At the r²SCAN-D4//PBE0-D3(BJ) level, the gas-phase reaction SnH3(NEt2) → SnH2(NEt2) + H shows a ΔH_diss(298 K) of the bond of 277.1 kJ/mol.
According to CCSD(T)//PBE0-D3(BJ), the gas-phase reaction ZrF4(CO) → ZrF4 + CO (remark: not checked against measurements) has a ΔH_diss(298 K) of the bond of 26.8 kJ/mol.
According to r²SCAN-D4//PBE0-D3(BJ), the gas-phase reaction ReCl(CO)5 → ReCl(CO)4 + CO (remark: not checked against measurements) has a ΔH_diss(298 K) of the bond of 131.0 kJ/mol.
At the PBE0-D3(BJ) level, the gas-phase reaction GeHF3 → GeF3 + H shows a ΔH_diss(298 K) of the bond of 343.8 kJ/mol and a ΔS_rxn at 298 K and 1 bar of 120 J/(mol K).
According to CCSD(T)//PBE0-D3(BJ), the gas-phase reaction GeMeF3 → GeF3 + Me has a ΔH_diss(298 K) of the bond of 370.2 kJ/mol.
According to PBE0-D3(BJ), the gas-phase reaction IrCp(C2Me2)(CO) → IrCp(CO) + butyne (C2Me2: 2-butyne, butyne: 2-butyne) (remark: not checked against measurements; a ground state's spin is unsure) has a ΔH_diss(298 K) of the bond of 244.3 kJ/mol and a ΔS_rxn at 298 K and 1 bar of 191 J/(mol K).
According to PBE0-D3(BJ), the gas-phase reaction SnCl2(py) → SnCl2 + pyridine (py: pyridine) (remark: not checked against measurements) has a ΔH_diss(298 K) of the bond of 97.6 kJ/mol and a ΔS_rxn at 298 K and 1 bar of 157 J/(mol K).
According to CCSD(T)//PBE0-D3(BJ), the gas-phase reaction Al(NH2)(NMe2)2 → Al(NMe2)2 + NH2 (remark: not checked against measurements) has a ΔH_diss(298 K) of the bond of 445.1 kJ/mol.
According to CCSD(T)//PBE0-D3(BJ), the gas-phase reaction MgCp2(PMe3) → MgCp2 + PMe3 (remark: not checked against measurements) has a ΔH_diss(298 K) of the bond of 27.4 kJ/mol.
According to PBE0-D3(BJ), the gas-phase reaction La(Me-amd)3 → La(Me-amd)2 + Me-amd (Me-amd: N,N'-dimethylacetamidinato) (remark: not checked against measurements) has a ΔH_diss(298 K) of the bond of 430.1 kJ/mol and a ΔS_rxn at 298 K and 1 bar of 170 J/(mol K).
At the r²SCAN-D4//PBE0-D3(BJ) level, the gas-phase reaction HfF2(OH)2 → HfF2(OH) + OH (remark: not checked against measurements) shows a ΔH_diss(298 K) of the bond of 536.4 kJ/mol.
At the CCSD(T)//PBE0-D3(BJ) level, the gas-phase reaction ZrCl3(SH) → ZrCl3 + SH (remark: not checked against measurements) shows a ΔH_diss(298 K) of the bond of 357.3 kJ/mol.
According to ωB97M(2)//PBE0-D3(BJ), the gas-phase reaction Cu(acac)(PF3) → Cu(acac) + PF3 (acac: acetylacetonato) (remark: this method missed its lab check) has a ΔH_diss(298 K) of the bond of 155.0 kJ/mol.
According to PBE0-D3(BJ), the gas-phase reaction GaF2(OH) → GaF2 + OH (remark: not checked against measurements) has a ΔH_diss(298 K) of the bond of 399.1 kJ/mol and a ΔS_rxn at 298 K and 1 bar of 149 J/(mol K).
At the ωB97M-V//PBE0-D3(BJ) level, the gas-phase reaction ZnH(NH2) → Zn(NH2) + H shows a ΔH_diss(298 K) of the bond of 345.6 kJ/mol, a reaction Gibbs free energy at 298 K and 1 bar of 312 kJ/mol, a reaction Gibbs free energy at 500 K and 1 bar of 289 kJ/mol and a reaction Gibbs free energy at 700 K and 1 bar of 265 kJ/mol.
According to ωB97M(2)//PBE0-D3(BJ), the gas-phase reaction Zn(NH2)(NMe2) → Zn(NH2) + NMe2 (remark: not checked against measurements) has a ΔH_diss(298 K) of the bond of 299.6 kJ/mol.